Task: estimate the transition-state theory on HSE06-D3(BJ)//r2SCAN+rVV10 with a CCSD(T) cluster correction result for the reaction O-H* + O-B(NMe2)2* → (O)2B(NMe2)* + HNMe2 (later ligand exchange; following O-H* + B(NMe2)3 → O-B(NMe2)2* + HNMe2; the grafted B is bonded to one O of the surface) on OH-covered a-SiO2 with 4.1 OH sites per nm² (1.45 nm² cell) (remark: r2SCAN+rVV10 missed its lab check on barriers; one patch of a glass that a learned potential made).
Answer: log₁₀[k(100 °C)/s⁻¹] for the barrier-crossing step 3.6, log₁₀[k(200 °C)/s⁻¹] for the barrier-crossing step 5.5, log₁₀[k(300 °C)/s⁻¹] for the barrier-crossing step 6.8 and log₁₀[k(400 °C)/s⁻¹] for the barrier-crossing step 7.6